{"formula": "bare RuAl (110) substrate", "case": "C atom (in C14H17Ru; bonded to 2 C and Ru, and to Ru of the surface) of reacted Ru(EtCp)2 (split into C14H17Ru (on Al and Ru) and H (on Ru)), θ = 1.00 nm⁻²", "xc": "r²SCAN ΔSCF on r²SCAN+rVV10 geometries", "remark": "not checked against measurements; other products may be lower", "core-level C 1s binding-energy shift (relative to C bonded to H, 2 C and Ru in gaseous Ru(EtCp)2, the higher in binding energy of 2 such, after adding the adsorbate-free surface's work function) [eV]": -0.77, "initial-state part of the C 1s shift (relative to C bonded to H, 2 C and Ru in gaseous Ru(EtCp)2, the higher in binding energy of 2 such, after adding the adsorbate-free surface's work function) [eV]": 1.85, "final-state (screening) part of the C 1s shift (relative to C bonded to H, 2 C and Ru in gaseous Ru(EtCp)2, the higher in binding energy of 2 such, after adding the adsorbate-free surface's work function) [eV]": -2.62}
{"formula": "8-formula-unit perovskite BaZrO₃ cell containing 1 In in place of Zr and 1 H on interstitial sites", "case": "most stable of the arrangements considered, mechanically free, symmetry Pm, pseudocubic a, b, c from shortest to longest", "xc": "LDA", "remark": "the same calculation in PBEsol on the r2SCAN+rVV10 structure missed its lab check", "optical permittivity along a": 4.81, "optical permittivity along b": 4.77, "optical permittivity along c": 4.88}
{"formula": "(111) CaF₂", "case": "reaction Ca* + 2 F* + 2 Si(CH3)3(OCH3)(g) → Ca vacancy + Ca(OCH3)2(g) + 2 SiF(CH3)3(g) at a top Ca atom (originally bonded to 7 F), 1.52 nm² slab cell", "xc": "rev-vdW-DF2//r²SCAN+rVV10", "remark": "r2SCAN+rVV10 missed its lab check on which materials etch", "overall reaction energy per atom removed [eV]": 6.21}
{"formula": "hydroxylated bixbyite In2O3(111), with 3.4 bridging OH per nm²", "case": "surface In atom (bonded to 5 O; 1.3 Å below the adsorbate-free surface's top heavy atom) beside reacted SiMe3Cl (split into C3H9Si (on O) and Cl (on In)), coverage 0.56 per nm²", "xc": "PBEsol ΔSCF on r²SCAN+rVV10 geometries", "remark": "its lab check passed, but had no case like this; other products may be lower", "core-level In 3d5/2 binding-energy shift (relative to the substrate's own line) [eV]": 0.25}
{"formula": "amorphous In-Ga mixed oxide with a molar In-to-Ga ratio of 2:1", "case": "O atom (of a hydroxyl; neighbours In at 2.19 Å (which has 6 O), In at 2.20 Å (6 O), In at 2.34 Å (4 O); H at 0.974 Å; 0.97 Å from the defect) at interstitial H (charge -1; as a hydroxyl; nearest metals In at 2.5 Å, Ga at 2.6 Å, In at 2.6 Å, In at 2.7 Å and In at 3.3 Å)", "xc": "LAK ΔSCF on r²SCAN geometries", "remark": "a learned potential made the glass; metals trap two of the electrons, and in HSE06 such forms are almost never as stable as charge +1; without the cell's charged background, about 0.2 eV higher per unit of positive charge", "core-level O 1s binding-energy shift (relative to its element's mean in the defect-free film) [eV]": 1.08}
{"formula": "gaseous C6H5F", "case": "name: fluorobenzene", "xc": "G0W0@ωB97X-D3(BJ)//ωB97X-D3(BJ)", "binding energy of occupied level 1 (counted from the highest, with levels of like energy grouped) [eV]": 9.3, "binding energy of occupied level 2 (counted from the highest, with levels of like energy grouped) [eV]": 9.7, "binding energy of occupied level 3 (counted from the highest, with levels of like energy grouped) [eV]": 12.6, "binding energy of occupied level 4 (counted from the highest, with levels of like energy grouped) [eV]": 12.8, "binding energy of occupied level 5 (counted from the highest, with levels of like energy grouped) [eV]": 13.3, "binding energy of occupied level 6 (counted from the highest, with levels of like energy grouped) [eV]": 14.3}
{"formula": "Pt", "sg": "No. 225", "case": "substrate-free layer, 0.68 nm thick, parallel to the (111) plane, 3 atomic planes, ordered array of 7.5 F adatoms per nm² on the upper surface, at 300 K, current flow in the [1-21] direction", "xc": "r²SCAN on rescaled PBEsol geometries", "remark": "not checked against measurements", "ballistic conductance per width [G₀/nm]": 13.9, "ballistic conductance per cross-sectional area [×10¹⁵ S/m²]": 1.58, "ratio to the bulk's ballistic conductance per area": 0.768, "ratio to the bulk's conductivity (at the same constant relaxation time)": 0.646, "ratio to the clean film's ballistic conductance (along the same crystal direction)": 0.925}
{"formula": "Co(CO)₃(NO) on Co/Si-terminated CoSi₂(110)", "xc": "r²SCAN+rVV10//rev-vdW-DF2", "remark": "the same calculation in rev-vdW-DF2 missed its lab check on binding energies; a bond is so stretched that an adsorbate may be little more than its pieces; a ligand is bound by another atom than usual", "harmonic free energy of adsorption at 10 Pa (200 °C) [eV]": -1.33, "harmonic free energy of adsorption at 10 Pa (300 °C) [eV]": -1.02, "harmonic free energy of adsorption at 10 Pa (400 °C) [eV]": -0.72}
{"formula": "near-interface O interstitial in the o-Hf₀.₅Zr₀.₅O₂(100)/a-SiO₂ stack", "case": "0.1 Å into the orthorhombic Hf0.5Zr0.5O2 from interface 1, bonded to 2 Hf + 1 Zr at charge +1, bonded to 1 Hf + 1 Si + 1 Zr at charge -2", "xc": "TASK", "remark": "one site in one model; shallow levels aren't counted; the defect moves or rebonds away from this site", "stable charge with the Fermi level at the VBM of orthorhombic Hf0.5Zr0.5O2 [e]": 1, "stable charge with the Fermi level at the CBM of orthorhombic Hf0.5Zr0.5O2 [e]": -2}
{"formula": "anosovite-type Ta₃N₅", "case": "Au substituting for Ta (Au_Ta), site 8f (6 × N, mean bond length 2.09 Å)", "xc": "G0W0 from r²SCAN + r²SCAN relaxation energies", "remark": "spin-orbit coupling matters here, and is left out; less sure for a partly filled d or f shell; not converged with the cell's size; not checked against measurements", "transition level above valence band (0/-2) [eV]": 1.09, "transition level above valence band (-2/-4) [eV]": 1.35}
{"formula": "tin-doped γ-InSe, R3m, with Sn substituting for 6.25% of the In atoms (1.1×10²¹ /cm³)", "case": "bulk layered crystal, periodic array of neutral dopants, site beside 3 Se and 1 In (in its layer's upper half, along z), at the undoped r2SCAN+rVV10 lattice, site symmetry 3m", "xc": "r²SCAN+rVV10", "remark": "not checked against measurements; another form is close in energy, and other methods may prefer it", "mean nearest-neighbor distance of Sn [Å]": 2.765, "shortest nearest-neighbor distance of Sn [Å]": 2.691, "longest nearest-neighbor distance of Sn [Å]": 2.988, "displacement of Sn from the lattice site [Å]": 0.18, "mean nearest-neighbor distance of the replaced atom in the undoped host [Å]": 2.680, "mean linear lattice strain if the cell were freed [%]": 0.253}
{"formula": "β-Si₃N₄", "case": "Ir substituting for Si (Ir_Si), charge 0, spin 1/2, about Cs symmetry, nucleus: N with 2 Si at 1.69 to 1.71 Å and 1 Ir at 1.97 Å, 1.97 Å from the atom with the most spin, mean of 2 alike", "xc": "r²SCAN on HSE06 geometries", "remark": "in a test radical the isotropic part was over 25% off the all-electron value", "isotropic ¹⁴N hyperfine coupling a [MHz]": 7.84, "axial ¹⁴N hyperfine coupling b (A∥ = a + 2b) [MHz]": 5.48}
{"formula": "unmodified copper (100)", "case": "ordered monolayer of the phosphonic acid C11H26NO3P (R-PO(OH)2 → RPO3H* + ½ H2, R = 11-aminoundecyl)", "xc": "rev-vdW-DF2", "remark": "this kind of calculation missed its lab check; at one density or more, a proton has passed between the heads, so the equation gives their average form", "packing density with the lowest energy per molecule (out of 3.94, 4.51 and 5.26) [molecules/nm²]": 4.51}
{"formula": "Ta(CH₃O)(NH₂) adsorbate on an ε-TaN(10-11) slab with N termination", "xc": "optB88-vdW//rev-vdW-DF2", "remark": "the same calculation in rev-vdW-DF2 missed its lab check", "formation energy (against Ta(s), CH4(g), H2O(g), NH3(g) and H2(g)) [eV]": -2.07}
{"formula": "pristine (010) surface of β-Ga₂O₃", "case": "ordered monolayer of the alcohol C4H10O (R-OH → RO* + H*, R = butyl, H* on a surface anion), surface density 2.91 molecules per nm², 2 in each cell", "xc": "BEEF-vdW on rev-vdW-DF2 geometries", "remark": "not checked against measurements; the uncoated surface has a lower, rebuilt form", "reaction energy per molecule (from the uncoated surface and the gas, negative if favourable) [eV]": -1.86}
{"formula": "amorphous InGaZnO4 of low density (5.53 g/cm³)", "case": "random O atom, defect-free", "xc": "r²SCAN with half a core hole", "remark": "such values missed their lab check; a learned potential made the glass", "onset of the O K-edge absorption (where the cross-section reaches 0.25 Mb, with 1 eV broadening, calibrated to ZnO's measured peak, mean over 64 sites) [eV]": 532.03, "onset of the O K-edge absorption (where the cross-section reaches 0.25 Mb, with 1 eV broadening, calibrated to ZnO's measured peak, lowest of 64 sites) [eV]": 530.55, "onset of the O K-edge absorption (where the cross-section reaches 0.25 Mb, with 1 eV broadening, calibrated to ZnO's measured peak, highest of 64 sites) [eV]": 533.04, "scatter (1σ) of the onset of the O K-edge absorption (over 64 sites) [eV]": 0.51, "onset of the O K-edge absorption (where the cross-section reaches 0.25 Mb, with 1 eV broadening, calibrated to ZnO's measured peak, mean over the 5 sites where it's bonded to 2 Ga and 1 Zn) [eV]": 532.56, "onset of the O K-edge absorption (where the cross-section reaches 0.25 Mb, with 1 eV broadening, calibrated to ZnO's measured peak, mean over the 5 sites where it's bonded to 1 Ga and 2 Zn) [eV]": 532.35}
{"formula": "ZrHfO₄", "sg": "No. 7", "case": "C–Ta defect pair (C_O–Ta_Hf), polar orthorhombic phase, Hf and Zr in alternate (001) planes, charge -3, on the O site with 2 Hf at 2.13 to 2.25 Å and 2 Zr at 2.13 to 2.26 Å, atom: O with 1 Hf at 2.05 Å, 1 Ta at 2.13 Å, 2 Zr at 2.18 to 2.44 Å and 3 O at 2.46 to 2.56 Å, 2.1 Å from the defect", "xc": "r²SCAN ΔSCF", "remark": "such values missed their lab check", "core-level O 1s binding-energy shift (relative to the same site in the perfect crystal) [eV]": -0.31, "core-level O 1s binding-energy shift (relative to the mean over O's sites in the perfect crystal) [eV]": -0.53, "initial-state part of the O 1s shift (relative to the same site in the perfect crystal) [eV]": -0.08, "final-state (screening) part of the O 1s shift (relative to the same site in the perfect crystal) [eV]": -0.23}
{"formula": "aqueous cleavage of the Si-H bond of Si(OSiH3)3-H (a cluster model of silicon's native oxide) by HF with acetic acid", "case": "with 3 extra water molecules treated explicitly, 1 mol L⁻¹ preassembled etchant, via an associative pathway", "xc": "ωB97M-V/SMD//B3LYP-D4", "remark": "this method missed its lab check", "Gibbs energy of the reactant complex relative to the separated reactants (25 °C) [kJ/mol]": 30.8}
{"formula": "IrAl₃", "sg": "No. 194", "case": "freestanding [2-1-10]-oriented nanowire, 0.85 nm in diameter,, 16 atoms/cell, cell formula Al₁₂Ir₄", "xc": "PBEsol on rescaled r²SCAN geometries", "remark": "partly reconstructed from the ideal cut", "density of states at the Fermi level [states/(eV atom)]": 0.352}
{"formula": "Si-Si bond cleavage in SiHF₂-SiH₃ (a cluster model of silicon) by NH₂O⁻ in aqueous solution", "case": "1 M etchant, 3 more waters treated explicitly, associative channel", "xc": "ωB97M-V/SMD//B3LYP-D4", "remark": "this method missed its lab check", "Gibbs energy of the first intermediate relative to the separated reactants (adduct, 25 °C) [kJ/mol]": -65.0, "Gibbs energy of the second intermediate relative to the separated reactants (adduct, 25 °C) [kJ/mol]": -16.2, "Gibbs energy of the third intermediate relative to the separated reactants (adduct, 25 °C) [kJ/mol]": -35.7, "Gibbs energy of the fourth transition state relative to the separated reactants (Si-Si breaks, 25 °C) [kJ/mol]": -23.3, "Gibbs energy of the fourth intermediate relative to the separated reactants (with the bond broken and a new group on the center, 25 °C) [kJ/mol]": -58.8, "Gibbs energy of the fifth transition state relative to the separated reactants (H transfer, 25 °C) [kJ/mol]": -54.9}
{"formula": "AlN(0001) with 0.75 ML OH and 0.25 ML H₂O together capping every top Al atom", "case": "Cl atom (bonded to B; accepting 2 H bonds from O; one of 3 alike) of intact adsorbed BCl3, θ = 1.00 nm⁻²", "xc": "r²SCAN on r²SCAN+rVV10 geometries", "remark": "the slab has an unscreened polarization field; the surface is metastable, as it has a lower form; a bond of the surface opens", "Bader charge of Cl (ground state) [e]": -0.70, "Bader charge of Cl (with the core hole, counting its charge) [e]": 0.03, "adsorbate's gain of Bader electrons with the core hole (which overstates the charge transfer)": 0.17, "range of the initial-state Cl 2p3/2 shifts over the like atoms (highest less lowest) [eV]": 0.16}
{"formula": "SiO₂(101) (α-cristobalite, 4.9 single silanols/nm²)", "case": "reaction O-H* + BCl3 + MeNH2 → O-BCl2* + MeNH2·HCl (first ligand exchange), A_cell = 1.63 nm²", "xc": "r²SCAN+rVV10", "remark": "this method missed its lab check on barriers; a barrierless path may exist; a higher saddle may lie on the way; the saddle covers only a later part of the step", "activation barrier (from the start of the path) [eV]": 0.19, "transition-state energy (relative to the separated reactants) [eV]": -2.48, "overall barrier (largest rise from any state to a later one, desorption included) [eV]": 1.43}
{"formula": "amorphous Ta2O5 with 4.7 OH per nm²", "case": "Ta atom (in C8H20N2OTa; bonded to 2 N and O, and to O of the surface) of the adsorbed product of the step O-Ta(NtBu)(NEt2)2* + H2O → O-Ta(NtBu)(NEt2)(OH)* + HNEt2 (earlier: Ta(NtBu)(NEt2)3 binds at O-H and loses NEt2 as HNEt2), coverage 0.79 per nm²", "xc": "HSE06 ΔSCF on r²SCAN+rVV10 geometries", "remark": "its lab check passed, but had no case like this; one small patch, and a learned potential made the glass; the surface is metastable, as it has a lower form; its calibration, in a metal, may not carry over; the product may have lower forms; less sure for a transition metal in a compound", "core-level Ta 4f7/2 binding energy (from the vacuum level of the adsorbate-free surface, calibrated to one measured line) [eV]": 29.46}
{"formula": "amorphous mixed oxide of indium, gallium and zinc in the atomic proportions 1:1:2", "case": "Zn atom (bonded to 4 O; 3.51 Å from the defect) at an O vacancy (charge 0; the missing O was bonded to 1 In, 1 Ga and 2 Zn; nearest metals Ga at 1.6 Å, In at 1.6 Å, Zn at 2.7 Å, Zn at 2.9 Å and Ga at 3.1 Å)", "xc": "LAK on r²SCAN geometries", "remark": "such values missed their lab check; a learned potential made the glass; the sign means little, as η is near 1", "quadrupole coupling C_Q of ⁶⁷Zn [MHz]": 19.1}